Calculated properties

HSE gives Cl on O's site next to Y on Zr's site in monoclinic ZrO2 [P21/c] (charge -1, spin 1/2, on the O site with 3 Zr at a mean 2.09 Å, about C1 symmetry, nucleus: Zr with 6 O at 2.09 to 2.29 Å and 1 Cl at 2.46 Å, with the most spin) (remark: hardly checked against measurements for such a metal; much of the isotropic part may be the PAW potential's error; the isotropic part is numerically unsure by about 3 MHz; the orbital term is left out, and may be large; the isotropic part lacks core polarization) a ⁹¹Zr Fermi contact term A_iso of 60.4 MHz.